Simulation summary

Q: What does HSE06 give for interstitial H near the interface of amorphous La2O3 on amorphous SiO2 (4.2 Å into the amorphous SiO2 from interface 1, bonded to 1 O at charge +1, bonded to 1 Si at charge -1) (remark: one site in one model; not converged with the cell's size; its depth differs with its charge; this method missed its lab check)?
A: The (+1/-1) charge transition level above the VBM of amorphous La$_2$O$_3$ is 3.19 eV, the (+1/-1) charge transition level below the CBM of amorphous La$_2$O$_3$ is 1.54 eV, the (+1/-1) charge transition level above the VBM of amorphous SiO$_2$ is 5.20 eV and the (+1/-1) charge transition level below the CBM of amorphous SiO$_2$ is 2.28 eV.